{"compound": "Ca3MgO4", "space_group": "No. 65", "system": "ε_[001] = -0.8%, uniaxial", "method": "PBEsol", "energy relative to the unstrained cell [meV/atom]": 0.490, "uniaxial stress, positive in tension [GPa]": -1.571}
{"compound": "Cs2CaI4", "space_group": "No. 139", "system": "-0.8% isotropic strain within the (001) plane", "method": "PET-MAD-S 1.6 (machine-learned potential)", "energy relative to the unstrained cell [meV/atom]": 0.610, "mean in-plane stress, positive in tension [GPa]": -0.242}